Simulation summary

| Formula | System | Theory | Remark | ¹⁷O quadrupolar coupling constant C_Q [MHz] |
|---|---|---|---|---|
| InGaZnO4 (amorphous) | O atom (bonded to 2 In and 1 Ga at 1.88 to 2.16 Å), defect-free, quenched sample 5 | HSE06 on r2SCAN geometries | such values missed their lab check; a learned potential made the glass | 4.46 |